PBEsol gives LiInO2 (I41/amd) (+2.4% biaxial strain in the (001) plane, other dimensions held) a mean nearest-neighbor separation of 2.180 Å, a shortest bond length from O to its first coordination sphere of 2.164 Å and a d_max from O to its first coordination shell of 2.227 Å.
r²SCAN predicts that IrMoO5 (Amm2) (-2.4% biaxial strain in the (001) plane, other dimensions held) has a mean nearest-neighbor separation of 1.852 Å, a shortest bond length from Ir to its first coordination sphere of 1.836 Å and a d_max from Ir to its first coordination shell of 2.053 Å.
PBEsol gives a 2D sheet of ordered Hf0.5Ti0.5O3 a mean nearest-neighbor separation of 1.774 Å, a z_max − z_min of the atomic positions of 4.566 Å, a lattice constant a of 3.065 Å, a b lattice parameter of 3.972 Å and a mean distance between the O site and its first-shell neighbors of 1.899 Å.
r²SCAN predicts that Ir2PtSi4Ti (Pm) (-3% axial strain along [010] at fixed cross-section) has a mean nearest-neighbor separation of 2.391 Å, a shortest bond length from Ti to its first coordination sphere of 2.529 Å and a d_max from Ti to its first coordination shell of 2.667 Å.
PBE+D3(BJ) gives Hf2SSe3 (P3m1) (+2% biaxial strain in the (0001) plane, other dimensions held) a mean nearest-neighbor separation of 2.639 Å, a shortest bond length from S to its first coordination sphere of 2.557 Å and a d_max from S to its first coordination shell of 2.557 Å.
PBE predicts that GeHf2O8Zr (Pmm2) (lattice parameters set to Hf2ZrNbO8 values) has a mean nearest-neighbor separation of 2.033 Å and a mean Ge-site bond distance (CN = 4) of 2.004 Å.
PBEsol predicts that CoRu (P3m1) (+1.6% axial strain along [0001] at fixed cross-section) has a mean nearest-neighbor separation of 2.515 Å, a shortest bond length from Co to its first coordination sphere of 2.449 Å and a d_max from Co to its first coordination shell of 2.616 Å.
r²SCAN predicts that Ge4Si2Ti2W (C2) (+2.4% axial strain along [010] at fixed cross-section) has a mean nearest-neighbor separation of 2.603 Å, a shortest bond length from W to its first coordination sphere of 2.604 Å and a d_max from W to its first coordination shell of 2.877 Å.
PBE+D3(BJ) predicts that Hf2S3Se (P3m1) (on the lattice of Mo2S3Se) has a mean nearest-neighbor separation of 2.497 Å and a mean Hf-site bond distance (CN = 6) of 2.516 Å.
PBE predicts that Al2GaO6Sc (P-3m1) (lattice parameters set to ScInAl2O6 values) has a mean nearest-neighbor separation of 1.959 Å and a mean Ga-site bond distance (CN = 6) of 2.129 Å.
r2SCAN+rVV10 predicts that H2CoO2 (P-3m1) (-1.5% biaxial strain in the (0001) plane, other dimensions held) has a mean nearest-neighbor separation of 1.189 Å, a shortest bond length from O to its first coordination sphere of 0.968 Å and a d_max from O to its first coordination shell of 0.968 Å.
r²SCAN predicts that ordered Sn0.25Ge0.25Si0.5O2 (P1) (under biaxial strain of +3% in the (001) plane, other dimensions fixed) has a mean nearest-neighbor separation of 1.689 Å, a shortest bond length from Ge to its first coordination sphere of 1.737 Å and a d_max from Ge to its first coordination shell of 1.754 Å.